Calculated properties

a monoclinic Y5Re2O12(11-2) slab (C2/m, monoclinic) was studied in r2SCAN, where its surface energy per unit area equals 1.00 J/m^2.
a rhombohedral Rh3TlSnS2(0001) slab (R-3m, rhombohedral) was studied in r2SCAN+rVV10, where its surface energy per unit area equals 0.91 J/m^2.
Within r2SCAN+rVV10, the (331) surface of In8As7P (F-43m) is found to have a surface energy per unit area of 0.87 J/m^2.
Within r2SCAN, a hexagonal Zr2TiN(20-23) slab (P6_3/mmc, hexagonal) is found to have a surface energy per unit area of 1.78 J/m^2.
Within r2SCAN, a Heusler Co2TiSi(211) slab is found to have a surface energy per unit area of 2.79 J/m^2.
The (130) surface of Ce3GeTe2 (C2/m) was studied in r2SCAN, where its surface energy per unit area equals 0.91 J/m^2.
The (201) surface of Ta4NiB (P4/nbm) (no spin) was studied in r2SCAN, where its surface energy per unit area equals 3.05 J/m^2.
Within r2SCAN+rVV10, a cubic Ni5Se8(311) slab (F-43m, cubic) (spin polarisation off) is found to have a surface energy per unit area of 0.66 J/m^2.